{"compound": "intermetallic Fe4AuAl5", "space_group": "#123", "method": "r2SCAN", "calculated E_gap [eV]": 0.00}
{"compound": "Rb3BiAs2O8", "space_group": "#164", "method": "r2SCAN", "energy above the ground-state hull [meV atom⁻¹]": 18, "cohesive energy E_c [eV/atom]": 4.05, "density ρ [g/cc]": 4.97, "formation enthalpy with spin-orbit coupling [eV/atom]": -1.650}
{"compound": "potassium cadmium zinc chloride (K2CdZnCl6)", "space_group": "#148", "method": "r2SCAN + SOC", "SOC-corrected r2SCAN band gap [eV]": 2.97}
{"compound": "PdSb2F12", "space_group": "P-1", "method": "r2SCAN+rVV10", "modulus of elasticity in shear [GPa]": 11.1, "E [GPa]": 28.7, "Poisson coefficient": 0.29, "density ρ [g/cc]": 4.68, "B [GPa]": 21.0, "universal anisotropic index": 2.3}
{"compound": "barium lanthanum nitride (BaLaN4)", "space_group": "#5", "method": "r2SCAN", "Ba 5p orbital occupancy per atom": 5.9, "E_F-referenced center of mass of the occupied Ba 5p partial DOS [eV]": -13.53, "La 5d orbital occupancy per atom": 1.8, "E_F-referenced center of mass of the occupied La 5d partial DOS [eV]": -3.52, "La 4f orbital occupancy per atom": 0.3, "E_F-referenced center of mass of the occupied La 4f partial DOS [eV]": -2.02}
{"compound": "strontium copper palladium oxide (Sr2CuPdO4)", "space_group": "#123", "method": "r2SCAN+U", "electric field gradient (EFG) V_zz at strontium nuclei [×10²¹ V/m²]": -4.26, "η_Q(Sr)": 0.15, "size of the Sr NMR quadrupolar coupling C_Q [MHz]": 31.4, "highest nuclear quadrupole resonance frequency of strontium [MHz]": 5.23, "electric field gradient (EFG) V_zz at copper nuclei [×10²¹ V/m²]": -6.47, "η_Q(Cu)": 0.01}
{"compound": "C8H12HgN2S2", "space_group": "#15", "method": "r2SCAN+rVV10", "m_e* along [101] [m_e]": 0.21, "electron effective mass along [010] [m_e]": 1.0, "electron effective mass at 6° from [10−1] [m_e]": 4.9}
{"compound": "C8H6BrNO3", "space_group": "#2", "method": "r2SCAN+rVV10", "C 2p orbital occupancy per atom": 2.7, "mean energy of the filled carbon 2p states measured from the valence band edge [eV]": -4.52, "H 1s orbital occupancy per atom": 0.7, "mean energy of the filled hydrogen 1s states measured from the valence band edge [eV]": -5.38, "O 2p orbital occupancy per atom": 4.4, "mean energy of the filled oxygen 2p states measured from the valence band edge [eV]": -3.12}
{"compound": "intermetallic HoPdGa2", "space_group": "#63", "method": "r2SCAN", "electric field gradient (EFG) V_zz at palladium nuclei [×10²¹ V/m²]": -4.03, "η_Q(Pd)": 0.88, "size of the Pd NMR quadrupolar coupling C_Q [MHz]": 64.2, "highest nuclear quadrupole resonance frequency of palladium [MHz]": 17.3, "electric field gradient (EFG) V_zz at gallium nuclei [×10²¹ V/m²]": 3.80, "η_Q(Ga)": 0.26}
{"compound": "intermetallic Y6In2Al", "space_group": "#189", "method": "r2SCAN", "shortest Y–Al bond length [Å]": 3.01, "shortest Y–In bond length [Å]": 3.25}
{"compound": "RuTlTeO6", "space_group": "#149", "method": "r2SCAN", "conduction-band effective mass [m_e]": 2.80}
{"compound": "potassium cerium plutonium selenide (K4Ce3PuSe8)", "space_group": "#166", "method": "r2SCAN+rVV10", "maximum integrated spin magnetization within an atomic sphere [μ_B]": 4.84}
{"compound": "intermetallic CuAu12Al6", "space_group": "#148", "method": "r2SCAN", "real permittivity ε′ at 633 nm": -16, "imaginary part of the dielectric function at 633 nm": 21}
{"compound": "Ag5AuSe4", "space_group": "C2/m", "method": "HSE06", "calculated SOC-corrected band gap [eV]": 0.00}
{"compound": "ordered Hf0.5Ti0.5", "space_group": "#63", "method": "r2SCAN", "plasma energy ħω_p [eV]": 3.18, "rms Fermi velocity ⟨v_F²⟩^(1/2) [×10⁵ m/s]": 2.97, "ρ·λ [×10⁻¹⁶ Ω m²]": 15.3, "smallest intraband plasma frequency [eV]": 3.08, "ω_p,max [eV]": 3.25, "ρλ product along the best axis [×10⁻¹⁶ Ω m²]": 14.3}
{"compound": "strontium copper sulfide (Sr2Cu2S3)", "space_group": "#12", "method": "r2SCAN", "shortest Cu–S bond length [Å]": 2.28, "shortest Sr–S bond length [Å]": 2.92}